{"formula": "a shorted capacitor of tetragonal (P4mm) BaTiO3 (001) between V(001) electrodes", "case": "17 cation planes thick, ending in TiO2, bcc V strained to fit the film, abrupt single-domain model", "xc": "r²SCAN+rVV10", "remark": "not checked against measurements; the electrode is strained by up to 5.9%; carriers spilled into the film in r2SCAN+rVV10, so barriers and fields reflect a pinned band edge, not the interface", "out-of-plane zero-field polarization of the structure at the film center [μC cm⁻²]": 31.4, "displacement field D in the middle of the film [μC cm⁻²]": 31.1}
{"formula": "bare (0001) face of ruthenium", "case": "reaction Hf(NEtMe)4 → C12H31HfN4* + H* (by C-H scission; Hf(NEtMe)4 = tetrakis(ethylmethylamido)hafnium) at a full inhibitor layer of trimethoxy(propyl)silane (bound by Si(nPr)(OMe)3 → SiC6H15O3* + ½ H2; 1.9 per nm²), less one molecule per cell,, simulation cell cross-section 1.57 nm²", "xc": "rev-vdW-DF2//r²SCAN+rVV10", "remark": "not checked against measurements", "apparent barrier (transition state vs. separated reactants) [eV]": -0.60, "energy barrier with respect to the adsorbed state [eV]": 0.96, "TS energy on the inhibited surface relative to that on the uninhibited surface, each at its best site [eV]": 2.11, "reaction energy from the separated reactants to the adsorbed products [eV]": -1.42}
{"formula": "CH3C(O)CHCC on the Si-terminated (111) surface of CoSi2", "xc": "RPBE//rev-vdW-DF2", "remark": "the same calculation in rev-vdW-DF2 missed its lab check; the surface itself rearranges", "E_form (ref. CH4(g), H2O(g), H2(g)) [eV]": 7.25}
{"formula": "reaction Ta(NH3)Cp(CO)2* → Ta(NH3)Cp(CO)* + CO* on N-terminated ε-TaN(10-11)", "xc": "rev-vdW-DF2", "remark": "this method missed its lab check; a bond is so stretched that an adsorbate may be little more than its pieces; a pose with a barely broken bond is lower; the barrier may be far too high, as the path may not begin at the reactant's lowest pose; an earlier saddle may be higher", "intrinsic activation energy of the surface step, from the adsorbed reactant [eV]": 0.32}